1. intermetallic Rh₅Pt (P4/mmm), (110)-oriented surface, t_film = 3.8 Å: PBEsol work function 5.45 eV
2. intermetallic La₂Ni₂Ga (Cmmm), (110)-oriented surface, t_film = 11.3 Å: r2SCAN-L (remark: doubtful: it includes the strain energy of another functional's geometry) specific surface energy 1.16 J/m^2